{"formula": "freestanding (111)-oriented Hf₀.₅Zr₀.₅O₂ thin film 6 cation layers thick, cut from the ferroelectric orthorhombic Pca2_1 phase", "case": "polar c axis, layer-by-layer Hf/Zr ordering, no adsorbates", "xc": "one-shot HSE06 on r2SCAN+rVV10 orbitals and geometries", "remark": "not checked against measurements", "bulk energy of the parent phase with respect to monoclinic P21/c bulk [meV per cation]": 66.1}
{"formula": "freestanding (111)-oriented HfO₂ thin film 5 cation layers thick, cut from the ferroelectric orthorhombic Pca2_1 phase", "case": "polar along c, each face carrying 4 HF per 45 Å² surface cell", "xc": "PBEsol on r2SCAN+rVV10 geometries", "remark": "not checked against measurements", "bulk energy of the parent phase with respect to monoclinic P21/c bulk [meV per cation]": 60.0}
{"formula": "freestanding (111)-oriented ZrO₂ thin film 5 cation layers thick, cut from the ferroelectric orthorhombic Pca2_1 phase", "case": "polar axis along c, 4 O per surface replaced by 2 F each, per 46 Å² cell", "xc": "LDA on r2SCAN+rVV10 geometries", "remark": "not checked against measurements", "bulk energy of the parent phase with respect to monoclinic P21/c bulk [meV per cation]": 40.1, "vacuum level (VL) offset of the +P face with respect to the −P face [eV]": -0.63}